{"compound": "β-Si3N4(0001) surface with 6.0 NH2 groups and 6.0 NH groups per nm²", "system": "etch step (*N)2(*NH)SiH + HF(g) + H2O(g) → (*N)2(*NH)SiF + H2(g) + H2O(g) (HF replacing H, with H2O as the proton's relay), periodic slab with a lateral area of 1.50 nm²", "method": "HSE06-D3(BJ)//r2SCAN+rVV10", "calculated gap of the thin slab with its surface states (before the step) [eV]": 4.23, "highest occupied level of the slab (before the step, relative to vacuum) [eV]": -4.96, "lowest unoccupied level of the slab (before the step, relative to vacuum) [eV]": -0.73, "calculated gap of the thin slab with its surface states (at the transition state) [eV]": 4.16, "calculated gap of the thin slab with its surface states (after the step, with any gaseous product gone) [eV]": 4.30, "highest occupied level of the slab (after the step, with any gaseous product gone, relative to vacuum) [eV]": -5.04}
{"compound": "Si(100)-(2×1), with one NH2 and one H on each dimer, and every NH2 on the same side of the row", "system": "etch step (*Si)2(*SiH)Si(NH2) + HF(g) + HF(g) → (*Si)2(*SiH)SiF + HF(g) + NH3(g) (HF replacing NH2, with a second HF as the proton's relay), 1.18 nm² cell", "method": "HSE06-D3(BJ)//r2SCAN+rVV10", "remark": "its k-points omit Γ, so the gap may be too wide; the saddle covers only a later part of the step", "calculated gap of the thin slab with its surface states (at the transition state) [eV]": 1.98}
{"compound": "α-cristobalite SiO2(101) with 4.9 single silanols per nm²", "system": "etch step (*O)SiF3 + NH3(g) → *OH + SiF3(NH2)(g) (NH3 breaking the last Si-O back bond; once the site has reacted with 2 HF), 1.63 nm² cell", "method": "HSE06-D3(BJ)//r2SCAN+rVV10", "calculated gap of the thin slab with its surface states (before the step) [eV]": 7.73, "highest occupied level of the slab (before the step, relative to vacuum) [eV]": -9.20, "lowest unoccupied level of the slab (before the step, relative to vacuum) [eV]": -1.47, "calculated gap of the thin slab with its surface states (at the transition state) [eV]": 6.70, "calculated gap of the thin slab with its surface states (after the step, with any gaseous product gone) [eV]": 7.45, "highest occupied level of the slab (after the step, with any gaseous product gone, relative to vacuum) [eV]": -8.72}
{"compound": "(2×1) Si0.5Ge0.5(100) with one hydrogen atom chemisorbed on each atom of the surface dimers", "system": "etch step (*Ge)(*GeH)(*Si)SiH + HF(g) → (*GeH)(*Si)SiHF + *GeH (HF breaking the Si-Ge back bond), target Si bound before the step to H at 1.49 Å, another Si at 2.36 Å and two Ge neighbours at 2.40 and 2.45 Å, 2.40 Å bond severed, in-plane cell area 1.22 nm²", "method": "HSE06-D3(BJ)//r2SCAN+rVV10", "remark": "its k-points omit Γ, so the gap may be too wide; one random arrangement of the alloy", "calculated gap of the thin slab with its surface states (before the step) [eV]": 2.07, "highest occupied level of the slab (before the step, relative to vacuum) [eV]": -5.26, "lowest unoccupied level of the slab (before the step, relative to vacuum) [eV]": -3.19, "calculated gap of the thin slab with its surface states (at the transition state) [eV]": 2.01, "calculated gap of the thin slab with its surface states (with the products adsorbed) [eV]": 2.16}
{"compound": "(111)-oriented germanium in which every top surface atom carries one H atom", "system": "etch step (*Ge)3GeH + HF(g) + NH3(g) → (*Ge)3GeF + H2(g) + NH3(g) (HF replacing H, with NH3 as the proton's relay), periodic slab with a lateral area of 1.25 nm²", "method": "HSE06-D3(BJ)//r2SCAN+rVV10", "remark": "its k-points omit Γ, so the gap may be too wide", "calculated gap of the thin slab with its surface states (before the step) [eV]": 1.82, "highest occupied level of the slab (before the step, relative to vacuum) [eV]": -4.87, "lowest unoccupied level of the slab (before the step, relative to vacuum) [eV]": -3.05, "calculated gap of the thin slab with its surface states (at the transition state) [eV]": 1.78, "calculated gap of the thin slab with its surface states (after the step, with any gaseous product gone) [eV]": 1.81, "highest occupied level of the slab (after the step, with any gaseous product gone, relative to vacuum) [eV]": -5.17}